{"formula": "Ti4CrN4", "sg": "I4/m", "case": "+1.2% biaxial strain in the (001) plane", "xc": "PBEsol+DMFT", "largest lasting magnetic moment of any d shell in the paramagnetic regime [μB]": 1.278, "largest instantaneous d-shell magnetic moment [μB]": 2.319, "quasi-particle mass in units of the bare band mass": 1.890}
{"formula": "Al6Co5Pt", "sg": "Cmmm", "case": "2 GPa", "xc": "PBEsol+DMFT", "largest lasting magnetic moment of any d shell in the paramagnetic regime [μB]": 0.307, "largest instantaneous d-shell magnetic moment [μB]": 1.347, "quasi-particle mass in units of the bare band mass": 1.582}